DFT results

r2SCAN+rVV10 predicts that tetragonal ordered KTa0.5Nb0.5O3 (P4/mmm) (shear strain of +3.6% between the [100] and [001] directions) has a computed E_g (direct) of 2.280 eV.
DFT (PBE) predicts that rhombohedral ordered Mg0.5Zn0.5O (R-3m) (-1.5% equibiaxial strain in (0001)) has a unit cell dimension a of 2.997 Å, a c-axis lattice parameter of 14.94 Å, a D_calc of 5.218 g/cm3, a mean nearest-neighbor separation of 2.119 Å, a minimum first-shell distance around Mg of 2.107 Å and a largest Mg–ligand distance in the first coordination shell of 2.107 Å.
DFT (PBEsol) predicts that AlAgO3 (Pm-3m) (remark: doubtful) has a formation enthalpy of 0.0 eV per atom.
PET-OMat-S (machine-learned potential) predicts that monoclinic AgBiO2 (C2/m) (uniaxially strained by -1.2% along [001]) has a strain energy per atom of 0.543 meV atom⁻¹ and a uniaxial normal stress (compression negative) of -0.729 GPa.
r2SCAN meta-GGA gives monoclinic YSc4GaN6 (C2) (remark: doubtful) a conduction-band effective mass of 0.32 m_e.
DFT (PBE) gives tetragonal Li2PbNAs (P4/mmm) (+0.5% equibiaxial strain in (001)) a strain perpendicular to the (001) plane of -0.237 %.
PBE+U gives trigonal Na6Ti2CrF18 (P321) a unit cell dimension a of 9.346 Å and a c-axis lattice parameter of 5.185 Å.
HSE06@PBE predicts that BaAl2HfO6 (P4/mmm) (at 7.5 GPa) has a computed E_g (direct) of 4.386 eV.
EAM (force field) gives rhombohedral PtPd4 (R-3m) (uniaxially strained by -1% along [0001]) a cell volume per atom of 15 A^3/atom.
DFT (PBE) predicts that LaAsTe3 (P21/m) (+1.5% uniaxial strain along [100]) has a unit cell dimension a of 6.126 Å, a length of lattice vector b of 7.287 Å, a c-axis lattice parameter of 7.258 Å, a D_calc of 6.290 g/cm3, a mean nearest-neighbor separation of 2.773 Å and a minimum first-shell distance around As of 2.645 Å.
DFT-LDA gives Ga2AlP3 (P3m1) (on the lattice of Ga2AlAs3) a lowest zone-center optical phonon frequency (negative if imaginary) of 78.17 cm⁻¹.
PBE+U gives orthorhombic Cs6Gd4Hg12Tl (Immm) a unit cell dimension a of 11.84 Å, a length of lattice vector b of 11.86 Å and a c-axis lattice parameter of 11.87 Å.
DFT-LDA predicts that TiSi2C3 (P3m1) (-2.25% biaxial strain in the (0001) plane, other dimensions held) has a harmonic average of the effective mass of holes over crystal directions of 0.688 m_e, a strain energy per atom of 19.13 meV atom⁻¹ and an average of the two in-plane principal stresses (tension taken as positive) of -12.85 GPa.
DFT (PBEsol) gives hexagonal ordered InAl0.5Ga0.5Se3 (P-6m2) a formation enthalpy of -0.5 eV per atom.
DFT-LDA predicts that Heusler MnFe2Al (Fm-3m) (remark: not the ground state) has a near-Fermi-level density of states (DOS, window half-width ≈ 0.2 eV) of 0.732 states/eV per atom, a mean magnitude of the group velocity on the Fermi surface of 1.030 10⁵ m/s, a spin polarization P close to the Fermi level of 83.03 % and a largest local magnetic moment (spin contribution) of 1.936 Bohr magnetons.
DFT-LDA gives orthorhombic CrMnO4 (Cmmm) (remark: doubtful: it includes the strain energy of another functional's geometry) a formation enthalpy of -2.1 eV per atom.
HSE06 hybrid DFT predicts that trigonal YAl3N4 (P3m1) (fixed ScAl3N4 cell) has a computed E_gap of 3.5 eV.
r2SCAN meta-GGA gives B-Ta2O5 a harmonic average of the effective mass of holes over crystal directions of 3.896 m_e.
DFT (PBEsol) predicts that willemite-II Si3N4 (I-43d) (uniaxially strained by -2% along [111]) has a strain energy per atom of 6.123 meV atom⁻¹ and a uniaxial normal stress (compression negative) of -10.28 GPa.
DFT (PBEsol) predicts that CrFeCuIn (P4mm) (at 8 GPa) (remark: not the ground state) has a relative change in volume ΔV/V_0 of -5.654 %.
MACE-MPA-0 (machine-learned potential) gives HfS2O6 (Pa-3) a shear modulus (VRH average) of 18.89 GPa, a Hill-averaged Young's modulus of 50.99 GPa, a stiffness matrix element C11 of 72.13 GPa, a stiffness matrix element C12 of 48.59 GPa and a stiffness matrix element C44 of 25.94 GPa.
Tersoff (force field) gives trigonal ordered Si0.125Ge0.875 (P3m1) (uniaxially strained by -3% along [0001]) a lowest zone-center optical phonon frequency (negative if imaginary) of 71.34 cm⁻¹.
PBE+U gives cubic ordered PbZr0.5Ti0.5O3 (Fm-3m) a cell volume per atom of 14 A^3/atom.
r2SCAN meta-GGA predicts that monoclinic Y2Al3B3N8 (Pm) has a D_calc of 4.082 g/cm3, a mean nearest-neighbor separation of 1.743 Å, a unit cell dimension a of 5.573 Å, a length of lattice vector b of 3.070 Å, a c-axis lattice parameter of 9.588 Å and a β (conventional cell) of 90.51 deg.